Simulation summary

Compound, Symmetry, System, Method, net magnetic moment μ [Bohr magnetons per atom], measured
Cu3Au-type PtNi3, -, "+3% [110] uniaxial strain, lateral dimensions fixed", optPBE-vdW, 0.61, "unstrained PtNi3 (Cu3Au type, Pm-3m): saturation moment per atom = 0.415 μB (0 K, ordered state)"
CaFeSn2, Cmcm, -, mBEEF, 0.00, -
LaCoPb, P4/nmm, -, DFT-PBEsol, 0.29, -
TaMnNi5Rh, Pmmm, -1.6% uniaxial strain along [010], vdW-DF-C09, 0.53, -
tetragonal Ca2CeIn9, No. 139, -, DFT-PBEsol, 0.06, -
KIn2TiCl6, R3, -3% uniaxial strain along [1-100], DFT-PBEsol, 0.10, -
trigonal V2Sn3S6Se4, No. 156, under uniaxial strain of +3% in the [11-20] direction, DFT (LDA), 0.14, -
tetragonal VCu7Ge2, No. 139, in the VPt7Ge2 lattice, DFT-PBEsol, 0.30, -